DFT results

r²SCAN run on tungsten solute at the Σ9 (114)[1-10] coincidence-site-lattice symmetric tilt boundary in bcc molybdenum, most stable site, one solute atom per 0.84 nm² finished: distance between the tungsten solute and its closest molybdenum neighbor = 2.69 Å, QTAIM charge of the W solute = -0.12 e, tungsten solute atomic volume from Voronoi analysis = 15.7 Å³